Calculated properties

MnFeBO4 in No. 62 by hybrid DFT (HSE06) => volume 9.5 Å³ per atom
YBeO2F in No. 20 by DFT (r2SCAN) => density 4.59 g/cm³, energy above competing phases 209 meV/atom, cohesive energy 6.40 eV/atom
Mg3CuAu2Al3 in No. 189 by DFT (r2SCAN) => shear modulus 23 GPa, Young's modulus 64 GPa
SrCa2N in No. 74 by DFT (r2SCAN) => energy of formation -0.45 eV per atom
CsSrLaWO6 in No. 216 by DFT (r2SCAN) => volume 16.1 Å³ per atom
Co2MnSe4 in No. 227 by DFT (r2SCAN) => largest atomic moment 4.03 μB, magnetisation 0.00 T, lead of parallel spins over the best other order -55 meV per magnetic atom
HgVCl3 in Cmcm by r²SCAN+U+rVV10 => density 4.57 g/cm³, energy above competing phases 162 meV/atom
Li3Co2O5 in No. 2 by r²SCAN+U => energy of formation -1.66 eV per atom
NbBe3 in No. 166 by the learned potential PET-MAD (at r²SCAN's structures) => formation energy by a learned potential -0.267 eV per atom, height above the mixture of other formulas by a learned potential -60 meV per atom, pressure by a learned potential at DFT's cell -0.3 GPa
KFeO2 in No. 122 by r²SCAN+U => lead of parallel spins over the best other order -304.9 meV per magnetic atom
HSBr in No. 4 by rev-vdW-DF2 => net moment 0.00 μB per atom
Mn2RuBe in No. 216 by DFT (r2SCAN) => volume 12.2 Å³ per atom